scalar-relativistic CCSD(T) predicts that a neutral S atom interacting with a neutral V atom in vacuum (lowest electronic state found, head-on collision, by centre-of-mass energy) (remark: not checked against measurements) has a turning-point distance for a collision energy of 3000 eV of 0.3019 Å.

PBE0-D3(BJ) gives the gas-phase reaction InMe2(SiMe3) → InMe2 + SiMe3 (remark: not checked against measurements) a bond strength as the dissociation enthalpy at T = 298 K of 245.8 kJ mol⁻¹ and an entropy of reaction, ΔS_rxn (T = 298 K, P = 1 bar) of 158 J/(mol K).

RPBE predicts that oxygen atom bound to the bare iridium(111) surface (coverage 0.98 per nm²) has a shortest interfacial O-Ir bond, adsorbate O to substrate Ir of 2.06 Å.

DFT (LDA) gives perovskite SrTiO3 with 1 Mg and 1 W both substituting for Ti per 4 formula units (lowest arrangement found, stress-free, space group P-1, pseudocubic axes a ≤ b ≤ c, single domain at 0 K and fixed strain) (remark: the same calculation in r2SCAN+rVV10 missed its lab check; functionals disagree over twofold along one direction; omits the quantum motion that keeps real SrTiO3 non-polar) a directionally averaged static relative permittivity ε_r of 98.2, an ε_s along a of 109, a static dielectric tensor component ε_bb of 109 and a zero-frequency relative permittivity for E ∥ c of 76.9.

one-shot HSE06 on r2SCAN+rVV10 orbitals and geometries gives a free-standing (101) film of 6 cation layers cut from rutile (P42/mnm) TiO2 (2×1 cell, with 2 × (O replaced by 2 F) on each face per 50 Å² cell) (remark: this method missed its lab check; the k-mesh can miss a band edge) a bulk-referenced ionization potential (average of the two surfaces) of 8.87 eV.

DFT (r2SCAN) gives an In atom (neighbours O at 2.11, 2.11 and 2.14 Å; nearest metal Zn at 3.33 Å; 2.36 Å from the defect) with the most spin in its sphere at an O vacancy (charge +1; the missing O was bonded to 1 In, 1 Ga and 2 Zn; nearest metals Zn at 2.1 Å, Ga at 2.2 Å, In at 2.4 Å, Zn at 2.9 Å and Zn at 2.9 Å) in amorphous InGaZnO4 of low density (4.75 g/cm³) (remark: a learned potential made the glass; this form is never the stable one in HSE06) a spin-up minus spin-down s-electron count in the atomic PAW sphere of 0.210 electrons, a p-projected spin density integrated over the atomic PAW sphere of 0.096 electrons and a d-orbital spin population in the atom's PAW sphere of -0.002 electrons.

DFT (LDA) predicts that Mg-doped m-Hf0.5Zr0.5O2 (P21/c), 3.12 cat% Mg, with 1.56% compensating O vacancies (stress-free, one quasi-random Zr16Hf15MgO63 cell) (remark: not checked against measurements) has an energy difference from the polar Pca2_1 phase, E − E(Pca2_1) of -42.3 meV per formula unit.

HSE06 on r2SCAN geometries predicts that an O atom (bonded to 3 In and 1 Zn; 2.53 Å from the defect) at interstitial H (charge +1; as a hydroxyl; nearest metals Zn at 2.2 Å, Ga at 2.4 Å, In at 2.5 Å, In at 2.8 Å and In at 2.9 Å) in amorphous In-Ga-Zn-O (In:Ga:Zn = 5:1:3) (remark: such values missed their lab check; a learned potential made the glass) has a NQCC C_Q for ¹⁷O of 2.44 MHz.

DFT (r2SCAN) predicts that GaAs:Te (F-43m, N_Te = 8.1×10²⁰ cm⁻³, 3.7% of As sites) (periodic array of neutral dopants, at the undoped r2SCAN lattice) (remark: not checked against measurements) has a SOC correction to E_F − E_C in a rigid-band model of the pristine host at equal electron density of -0.001 eV.

a collision-limit estimate on r2SCAN-D4//PBE0-D3(BJ) predicts that the gas-phase reaction HfF4(py) → HfF4 + pyridine (py: pyridine) (remark: not checked against measurements) has a log10 of the upper limit to the high-pressure-limit rate constant (s⁻¹) at 200 °C of 5.9, a log10 of the upper limit to the high-pressure-limit rate constant (s⁻¹) at 300 °C of 7.9 and a log10 of the upper limit to the high-pressure-limit rate constant (s⁻¹) at 400 °C of 9.4.

r2SCAN with HSE06 band edges predicts that Li on the Zr site in tetragonal ZrO2 (remark: the host's gap may be too narrow; the carriers probably lie mostly on the host's atoms) has a charge-state transition level (+2/−1) referenced to the VBM of 1.26 eV, a charge-state transition level (+2/−1) under the CBM of 4.45 eV, a charge-state transition level (−1/−3) referenced to the VBM of 1.69 eV and a charge-state transition level (−1/−3) under the CBM of 4.02 eV.

RPBE//rev-vdW-DF2 predicts that the reaction Ti(N(CH3)2)2(NH3)Cl2* → Ti(N(CH3)2)2Cl2* + NH3* on N/Ti-terminated TiN(100) (remark: this method puts whole depositions too far uphill) has a ΔE_rxn (species adsorbed separately) of 0.10 eV.

harmonic transition-state theory on RPBE//rev-vdW-DF2 gives the reaction CH2OH* → HCHO* + H* on Hf/N-terminated HfN(100) (remark: the program warned about an electronic state) a log10 of the rate constant of the forward reaction in s⁻¹ at 200 °C of 5.9, a log10 of the rate constant of the forward reaction in s⁻¹ at 300 °C of 7.0, a log10 of the rate constant of the forward reaction in s⁻¹ at 400 °C of 7.7 and a log10 of the reverse rate constant in s⁻¹ at 300 °C, per site at unit coverages of -2.6.

ωB97M-V//ωB97X-D3(BJ) predicts that gaseous NbOCl⁻ (quartet, anion of: chlorooxoniobium) (remark: the doublet is spin-contaminated, so the true gap may differ much) has a doublet–quartet electronic energy gap (E_D − E_Q) of 0.24 eV.

HSE06 ΔSCF on r2SCAN+rVV10 geometries predicts that a Si atom (in C6H16NSi; bonded to 2 H and N, and to O of the surface) of reacted SiH3(NiPr2) (split into C6H16NSi (on O) and H (on Si)) on dehydrated amorphous SiO2 with strained, exposed Si sites and 1.4 free OH/nm² (coverage 0.69 per nm²) (remark: not checked against measurements; one small patch, and a learned potential made the glass; the surface is metastable, as it has a lower form; other products may be lower) has a Si 2p3/2 XPS chemical shift vs. the Si atom bonded to 3 H and N in the free SiH3(NiPr2) molecule of 0.45 eV.

PBEsol ΔSCF on r2SCAN+rVV10 geometries gives a C atom (in C6H16HfN2; bonded to 3 H and C; one of 2 alike) of the adsorbed product of the step O-H* + O-Hf(NEtMe)3* → (O)2Hf(NEtMe)2* + HNEtMe (earlier: Hf(NEtMe)4 binds at O-H and loses NEtMe as HNEtMe) on hydroxylated hexagonal La2O3(0001), with 10.0 OH per nm² (coverage 0.83 per nm²) (remark: its lab check passed, but had no case like this; one of several forms of this termination; the surface is metastable, as it has a lower form; the product may have lower forms; a little less sure, as it converged slowly) an E_B(C 1s) (adsorbate-free surface E_vac = 0, calibrated to one experimental line) of 288.54 eV.